Calculated properties

[diffusion Monte Carlo on cohesion (with LDA's fixed nodes, against r²SCAN+rVV10)] β-trilithium nitride [P6_3/mmc]: diffusion Monte Carlo correction to the cohesive energy = -0.04 eV per atom
[r2SCAN] Pd2InGa [P2_1]: average volume per atom = 16 Å³ per atom
[r2SCAN] Ca2Zn2HfN4 [C2/m]: density = 6.00 g/cm3, decomposition energy ΔEd (compound minus competing phases) = 201 meV per atom, E_coh = 4.54 eV per atom
[HSE06] Be11SiB2C4 [P-4m2]: computed min. direct gap = 1.13 eV
[HSE06] LiAuSe2 [C2/m]: computed E_gap = 0.0 eV
[r2SCAN] YOs2B2 [I4/mmm]: magnetic moment = 0.0 μB per atom
[PBEsol+DMFT at 600 K with a fixed double counting] Co2FeAl [I4/mmm], double counting: fixed, kelvin: 600: minimum of the magnetic-ion character at the VBM and at the CBM (DMFT, 0 if gapless or if the gap is set by a wide band) = 0.0 %
[G0W0 with spin-orbit coupling] rubidium hexafluoroniobate(V) (RbNbF6) [Fm-3m]: computed E_gap = 10.7 eV
[r²SCAN+rVV10] KAgHgSe2 [Cmc2_1]: computed E_gap = 1.4 eV
[r2SCAN] CePd4Sb12 [Im-3]: magnetic moment = 0.1 μB per atom
[r2SCAN] Sr3TiO5 [P4/mmm]: density = 4.94 g/cm3, decomposition energy ΔEd (compound minus competing phases) = 16 meV per atom, E_coh = 5.94 eV per atom
[r2SCAN] BaCo3O6 [P6_3/m]: E_f = -1.7 eV per atom
[r2SCAN] Na7Fe2O6 [P21/m]: E_f = -1.5 eV per atom
[r2SCAN] Sr3(BO3)P [P6_3/mmc]: magnetic moment = 0.0 μB per atom
[r2SCAN] NaLi2AlF6 [P4_2/n]: high-frequency dielectric constant ε∞ (r2SCAN) = 1.92
[r2SCAN] Ba2Cu2Cd2S5 [C2/m]: average volume per atom = 23 Å³ per atom
[r²SCANh] Li2CaBeN2 [P2_1/c]: computed min. direct gap = 2.56 eV, density = 2.02 g/cm3
[PBEsol, Reuss's bound at 300 K] AgScTi2Te6 [P-31m]: PBEsol Reuss bulk modulus KR at room temperature = 41 GPa
[PBE] TmPd4In3 [Im-3m]: K0 = 109 GPa
[r²SCAN+rVV10] H30Si14C6O25 [P321]: density = 1.59 g/cm3, decomposition energy ΔEd (compound minus competing phases) = 22 meV per atom, E_coh = 5.01 eV per atom
[r2SCAN] Ti2TaWC4 [P6_3/mmc]: average volume per atom = 10 Å³ per atom
[r²SCAN+rVV10] KNi2S3 [R-3m]: E_f = -0.7 eV per atom
[AFQMC on the volume (with the RPA's size correction and r²SCAN's curve)] CaZrN2 [R-3m]: volume from auxiliary-field quantum Monte Carlo = 13.25 Å³ per atom, bulk modulus K calculated with AFQMC = 169 GPa
[r2SCAN] SrMnIrO6 [P-31c]: magnetic moment = 0.0 μB per atom
[r²SCAN+U] SrMn2OF4 [I4_1/a]: magnetic moment = 0.0 μB per atom
[r2SCAN] CsTcH8 [P21]: density = 2.83 g/cm3, decomposition energy ΔEd (compound minus competing phases) = 76 meV per atom, E_coh = 2.66 eV per atom
[r2SCAN] Mg2NbB6 [P6/mmm], no spin: average volume per atom = 9 Å³ per atom
[r²SCAN+rVV10] PaTaO5 [C2/c]: average volume per atom = 14 Å³ per atom
[r2SCAN] cadmium metaborate (CdB2O4) [Ama2]: magnetic moment = 0.0 μB per atom
[r2SCAN] TlRa2PaO6 [C2/m]: magnetic moment = 0.0 μB per atom
[r²SCAN+rVV10] RbCuSb2Se4 [Cmcm]: E_f = -0.5 eV per atom
[r2SCAN] BaTi2SnO6 [I4mm]: density = 5.40 g/cm3, decomposition energy ΔEd (compound minus competing phases) = 59 meV per atom, E_coh = 6.11 eV per atom